Calculated properties

crystal; symmetry; method; result
Pb2NdAl3O8; Pn-3m; r2SCAN meta-GGA; "number of electrons in occupied 3p states per Al atom 0.7; occupied Al 3p band centre relative to the VBM -3.20 eV; number of electrons in occupied 2p states per O atom 5.1; occupied O 2p band centre relative to the VBM -2.06 eV"
tetragonal LiIn₅Se₈; P-42m, #111; r2SCAN+rVV10; "number of electrons in occupied 5s states per In atom 1.0; occupied In 5s band centre relative to the VBM -5.85 eV; number of electrons in occupied 5p states per In atom 1.6; number of electrons in occupied 4p states per Se atom 4.6; occupied Se 4p band centre relative to the VBM -2.12 eV"
orthorhombic MoMnFe; Imma, #74; r2SCAN meta-GGA; "number of electrons in occupied 4d states per Mo atom 5.4; Mo 4d-band center vs. EF (occupied states) -2.40 eV; number of electrons in occupied 3d states per Mn atom 5.7; Mn 3d-band center vs. EF (occupied states) -2.81 eV; number of electrons in occupied 3d states per Fe atom 6.8; Fe 3d-band center vs. EF (occupied states) -2.38 eV"
tetragonal La₄SnBi₂Te; I-4m2, #119; r2SCAN+rVV10; "number of electrons in occupied 5p states per Sn atom 3.0; Sn 5p-band center vs. EF (occupied states) -0.98 eV; number of electrons in occupied 6s states per Bi atom 1.6; Bi 6s-band center vs. EF (occupied states) -10.37 eV; number of electrons in occupied 6p states per Bi atom 3.7; Bi 6p-band center vs. EF (occupied states) -1.85 eV"
monoclinic Ni₂Pt₈Ge; C2/m, #12; r2SCAN meta-GGA; "number of electrons in occupied 3d states per Ni atom 8.6; Ni 3d-band center vs. EF (occupied states) -2.32 eV; number of electrons in occupied 5d states per Pt atom 9.0; Pt 5d-band center vs. EF (occupied states) -3.50 eV; number of electrons in occupied 4s states per Ge atom 1.5; Ge 4s-band center vs. EF (occupied states) -9.66 eV"
orthorhombic Ba₂TiS₄; Pnma, #62; r2SCAN+rVV10; "number of electrons in occupied 5p states per Ba atom 6.0; occupied Ba 5p band centre relative to the VBM -12.08 eV; number of electrons in occupied 3d states per Ti atom 2.7; number of electrons in occupied 3p states per S atom 5.0; occupied S 3p band centre relative to the VBM -1.66 eV"
Al2AsSe4; P4/nnc; r2SCAN+rVV10; "number of electrons in occupied 3p states per Al atom 1.7; number of electrons in occupied 4s states per As atom 1.9; occupied As 4s band centre relative to the VBM -9.73 eV; number of electrons in occupied 4p states per As atom 2.8; number of electrons in occupied 4p states per Se atom 4.5; occupied Se 4p band centre relative to the VBM -2.40 eV"
tetragonal SrMnRhGe₂; I-4m2, #119; r2SCAN meta-GGA; "number of electrons in occupied 3d states per Mn atom 5.6; Mn 3d-band center vs. EF (occupied states) -2.99 eV; number of electrons in occupied 4d states per Rh atom 8.5; Rh 4d-band center vs. EF (occupied states) -2.70 eV; number of electrons in occupied 4s states per Ge atom 1.5; Ge 4s-band center vs. EF (occupied states) -8.92 eV"
Mg4Au5In; P4/mmm; r2SCAN meta-GGA; "number of electrons in occupied 5d states per Au atom 9.8; Au 5d-band center vs. EF (occupied states) -5.05 eV; number of electrons in occupied 5s states per In atom 1.3; In 5s-band center vs. EF (occupied states) -5.54 eV; number of electrons in occupied 5p states per In atom 2.4; In 5p-band center vs. EF (occupied states) -4.05 eV"
La2RhGa5; Cmcm; r2SCAN meta-GGA; "number of electrons in occupied 5d states per La atom 2.1; La 5d-band center vs. EF (occupied states) -2.67 eV; number of electrons in occupied 4f states per La atom 0.2; La 4f-band center vs. EF (occupied states) -1.62 eV; number of electrons in occupied 4d states per Rh atom 8.4; Rh 4d-band center vs. EF (occupied states) -2.26 eV"
orthorhombic La₆In₅Ge; Cmmm, #65; r2SCAN meta-GGA; "number of electrons in occupied 5d states per La atom 2.2; La 5d-band center vs. EF (occupied states) -1.80 eV; number of electrons in occupied 4f states per La atom 0.1; La 4f-band center vs. EF (occupied states) -1.05 eV; number of electrons in occupied 5s states per In atom 1.2; In 5s-band center vs. EF (occupied states) -5.37 eV"
monoclinic Cs₂RbFe(CN)₆; P2₁/c, #14; r2SCAN meta-GGA; "number of electrons in occupied 2p states per C atom 2.5; occupied C 2p band centre relative to the VBM -3.38 eV; number of electrons in occupied 2p states per N atom 3.7; occupied N 2p band centre relative to the VBM -2.70 eV"
trigonal Ba₃Sr₈Ca; P-31m, #162; r2SCAN meta-GGA; "number of electrons in occupied 5p states per Ba atom 6.0; Ba 5p-band center vs. EF (occupied states) -14.62 eV"
orthorhombic NaAlSiS₄; Cmcm, #63; r2SCAN meta-GGA; "number of electrons in occupied 3p states per Al atom 1.6; number of electrons in occupied 3p states per Si atom 2.1; number of electrons in occupied 3p states per S atom 4.8; occupied S 3p band centre relative to the VBM -2.56 eV"
tetragonal TlICl; I4/mmm, #139; r2SCAN+rVV10; "number of electrons in occupied 6s states per Tl atom 1.9; occupied Tl 6s band centre relative to the VBM -3.48 eV; number of electrons in occupied 6p states per Tl atom 0.8; number of electrons in occupied 5p states per I atom 4.9; occupied I 5p band centre relative to the VBM -1.84 eV; number of electrons in occupied 3p states per Cl atom 5.4"
C4H14F5N2Sc; Ibam; r2SCAN+rVV10; "number of electrons in occupied 2p states per N atom 4.1; occupied N 2p band centre relative to the VBM -5.20 eV; number of electrons in occupied 1s states per H atom 0.6; occupied H 1s band centre relative to the VBM -4.07 eV; number of electrons in occupied 3d states per Sc atom 1.0; occupied Sc 3d band centre relative to the VBM -1.87 eV"
tetragonal GaCrMoO₆; P4₂nm, #102; r2SCAN+U; "number of electrons in occupied 4s states per Ga atom 0.5; occupied Ga 4s band centre relative to the VBM -6.72 eV; number of electrons in occupied 4p states per Ga atom 0.7; occupied Ga 4p band centre relative to the VBM -4.90 eV; number of electrons in occupied 3d states per Cr atom 4.0; occupied Cr 3d band centre relative to the VBM -2.16 eV"
monoclinic C₉H₉BrO; P2₁/c, #14; r2SCAN+rVV10; "number of electrons in occupied 4p states per Br atom 5.1; occupied Br 4p band centre relative to the VBM -1.70 eV"
monoclinic K₂BaPuO₆; P2₁/c, #14; r2SCAN meta-GGA; "number of electrons in occupied 3p states per K atom 6.0; occupied K 3p band centre relative to the VBM -11.82 eV; number of electrons in occupied 5p states per Ba atom 5.9; occupied Ba 5p band centre relative to the VBM -10.38 eV; number of electrons in occupied 6d states per Pu atom 1.7; occupied Pu 6d band centre relative to the VBM -3.04 eV"
tetragonal ScTiAs; I4/mmm, #139; r2SCAN meta-GGA; "number of electrons in occupied 4p states per As atom 4.0; As 4p-band center vs. EF (occupied states) -3.80 eV"
monoclinic Li₃PaU₂S₆; C2/m, #12; r2SCAN meta-GGA; "number of electrons in occupied 3p states per S atom 4.6; S 3p-band center vs. EF (occupied states) -4.18 eV"
Hf3Ni5; Cmcm; r2SCAN meta-GGA; "number of electrons in occupied 5d states per Hf atom 3.1; Hf 5d-band center vs. EF (occupied states) -2.75 eV; number of electrons in occupied 3d states per Ni atom 8.8; Ni 3d-band center vs. EF (occupied states) -2.36 eV"
BaAuZn3; I4mm; r2SCAN meta-GGA; "number of electrons in occupied 5p states per Ba atom 6.0; Ba 5p-band center vs. EF (occupied states) -13.69 eV; number of electrons in occupied 5d states per Au atom 9.8; Au 5d-band center vs. EF (occupied states) -4.77 eV; number of electrons in occupied 3d states per Zn atom 10; Zn 3d-band center vs. EF (occupied states) -7.46 eV"
tetragonal Ca₅Ga₂Si; I4/mcm, #140; r2SCAN meta-GGA; "number of electrons in occupied 4s states per Ga atom 1.5; Ga 4s-band center vs. EF (occupied states) -5.99 eV; number of electrons in occupied 4p states per Ga atom 3.2; Ga 4p-band center vs. EF (occupied states) -1.40 eV; number of electrons in occupied 3p states per Si atom 4.2; Si 3p-band center vs. EF (occupied states) -1.52 eV"